Calculated properties

crystal & symmetry & case & method & remark & E$_{surf}$ [J/m²] \\
\hline
(010)-oriented Fr$_2$Na$_3$I$_5$ surface & No. 12 & film 4.9 angstroms in thickness & HSE03 & doubtful: it includes the strain energy of another functional's geometry & 0.1 \\
(110)-oriented ScZrRuGa surface & No. 99 & film 6.9 angstroms in thickness & DFT (PBEsol) & - & 1.8 \\
BaRuIrGe2 & I-4m2 & (100) surface, 17.1 Å film & r²SCAN+SOC & doubtful: it includes the strain energy of another functional's geometry & 1.4 \\
(001)-oriented TlCdBr$_3$ surface & No. 62 & film 22.8 angstroms in thickness & DFT (PBEsol) & - & 0.1 \\
(010)-oriented W$_2$Mo surface & No. 63 & film 13.3 angstroms in thickness & DFT (PBEsol) & - & 3.4 \\
YAuO2 & P63/mmc & (10-10) surface, 12.2 Å film & MACE-MPA-0+D3(BJ) (machine-learned potential) & - & 1.0 \\
(001)-oriented ZrTiGe surface & No. 139 & film 14.8 angstroms in thickness & DFT (PBEsol) & - & 1.9 \\
(100)-oriented InGa$_2$As$_3$ surface & No. 5 & film 12.3 angstroms in thickness & SG4 & doubtful: it includes the strain energy of another functional's geometry & 0.6 \\
(100)-oriented BaAuIn$_2$Ge surface & No. 107 & film 7.0 angstroms in thickness & optB88-vdW & doubtful: it includes the strain energy of another functional's geometry & 0.7 \\
(10$\bar{1}$0)-oriented Fe$_6$Ge$_2$P surface & No. 189 & film 5.5 angstroms in thickness & HSE06 hybrid DFT & doubtful: it includes the strain energy of another functional's geometry & 1.2 \\
(100)-oriented SrInP surface & No. 62 & film 7.4 angstroms in thickness & PET-MAD-S 1.6 (machine-learned potential) & - & 0.9 \\
(010)-oriented Ag$_2$GeTe$_3$ surface & No. 36 & film 11.4 angstroms in thickness & PET-OMat-S (machine-learned potential) & - & 0.2 \\
Ga2AlSb3 & Cmc21 & (100) surface, 6.5 Å film & r²SCAN+D3(BJ)-ATM & doubtful: it includes the strain energy of another functional's geometry & 0.6 \\
(100)-oriented Ti$_2$NiAl surface & No. 139 & film 10.3 angstroms in thickness & HSEsol & doubtful: it includes the strain energy of another functional's geometry & 2.1 \\
Tl5Cl3Br2 & C2/m & (010) surface, 4.4 Å film & DFT-LDA & doubtful: it includes the strain energy of another functional's geometry & 0.2 \\
(11$\bar{2}$0)-oriented BaCu surface & No. 166 & film 8.7 angstroms in thickness & r²SCAN+SOC & doubtful: it includes the strain energy of another functional's geometry & 0.5 \\